trigonal HfZrCN in P3m1, Vac_Zr[0] (next to 3 C and 3 N), 32-atom simulation cell, with respect to the elemental phases by PET-MAD-S 1.6 (machine-learned potential) -> formation energy 6.47 eV
hexagonal PdAuO2 in P6_3/mmc, Vac_Pd[0], 32-atom simulation cell, with respect to the elemental phases by GGA-PBEsol -> formation energy 0.27 eV
trigonal Hf2PtS6 in P-3m1, Vac_Pt[0], 36-atom simulation cell, with respect to the elemental phases by rVV10 -> formation energy 3.73 eV
La6Ge3I5 in P-1, neutral La vacancy (next to 4 Ge and 2 I), 28-atom cell, from the pure elements by mBEEF (remark: doubtful: it includes the strain energy of another functional's geometry) -> formation energy 4.28 eV
rhombohedral Pd8AuSn6 in R-3, Vac_Sn[0], 30-atom simulation cell, with respect to the elemental phases by r²SCAN -> formation energy 2.16 eV
SnSi4C2Ge3 in Cm, neutral C-on-Si antisite (next to 1 C), 30-atom cell, from the pure elements by optPBE-vdW (remark: doubtful: it includes the strain energy of another functional's geometry) -> formation energy 1.40 eV
monoclinic Ta2NbIn2S6 in C2, S_i[0], 33-atom simulation cell, with respect to the elemental phases by r²SCAN -> formation energy 0.42 eV
Mg3Y3IrCuZn in P3, neutral C interstitial, 27-atom cell, from the pure elements by GGA-PBEsol -> formation energy 0.81 eV
tetragonal ZrPtIn5 in P4/mmm, C_i[0], 28-atom simulation cell, with respect to the elemental phases by r2SCAN+SOC (remark: doubtful: it includes the strain energy of another functional's geometry) -> formation energy 2.69 eV
rhombohedral HfTa2Nb2 in R-3m, Vac_Nb[0], 35-atom simulation cell, with respect to the elemental phases by r²SCAN -> formation energy 1.92 eV
tetragonal Ca2Au4InAl3 in P-4m2, Vac_Al[0] (5-fold site), 30-atom simulation cell, with respect to the elemental phases by r2SCAN+SOC (remark: doubtful: it includes the strain energy of another functional's geometry) -> formation energy 1.53 eV
monoclinic Au4Cu3In in C2/m, Cu_In[0], 32-atom simulation cell, with respect to the elemental phases by PET-OMAD-S (machine-learned potential) -> formation energy 0.30 eV
tetragonal K2Na2SSe in P4mm, Vac_K[0] (13-fold site), 24-atom simulation cell, with respect to the elemental phases by LDA (remark: doubtful: it includes the strain energy of another functional's geometry) -> formation energy 3.40 eV
triclinic Cd4HgS2Se3 in P1, Se_S[0] (next to 4 Cd), 30-atom simulation cell, with respect to the elemental phases by PET-OMat-S (machine-learned potential) -> formation energy 0.04 eV
Ge3Si13 in Pmm2, neutral Li interstitial, 32-atom cell, Ge-rich by MACE-MPA-0 (machine-learned potential) -> formation energy 0.11 eV
Na2SnBr4 in Cmmm, neutral Br vacancy (5-fold site), 28-atom cell, from the pure elements by LDA (remark: doubtful: it includes the strain energy of another functional's geometry) -> formation energy 3.98 eV
WFe4Zn in F-43m, neutral Fe-on-Zn antisite, 24-atom cell, from the pure elements by GGA-PBEsol -> formation energy -0.21 eV
hexagonal TiCrIr6 in P-6m2, Cr_Ir[0] (site 2 of 2), 24-atom simulation cell, with respect to the elemental phases by GGA-PBEsol -> formation energy 0.54 eV
2H-CrS2 in P6_3/mmc, Vac_Cr[0], supercell size: 24 atoms, chemical potential limit: Cr-rich by PET-OMat-S (machine-learned potential) (remark: doubtful: it includes the strain energy of another functional's geometry) -> formation energy 5.02 eV
AgCu2 in Fd-3m, neutral Cu vacancy, 24-atom cell, Ag-rich by SCAN (remark: doubtful: it includes the strain energy of another functional's geometry) -> formation energy 1.08 eV
tetragonal PdRh2Se4 in I4_1/amd, Vac_Pd[0], 28-atom simulation cell, with respect to the elemental phases by OFR2 (remark: doubtful: it includes the strain energy of another functional's geometry) -> formation energy 0.86 eV
monoclinic ordered Ba0.75Ca0.25Te in P2/c, Ba_i[0], 32-atom simulation cell, with respect to the elemental phases by SOGGA11 (remark: doubtful: it includes the strain energy of another functional's geometry) -> formation energy 1.35 eV
tetragonal MgPt2In in I4/mmm, Pt_Mg[0], 32-atom simulation cell, with respect to the elemental phases by OFR2 (remark: doubtful: it includes the strain energy of another functional's geometry) -> formation energy 0.95 eV
Pt3TeSSe4 in P3, neutral Te-on-Se antisite (site 2 of 2), 27-atom cell, from the pure elements by rev-vdW-DF2 -> formation energy 0.07 eV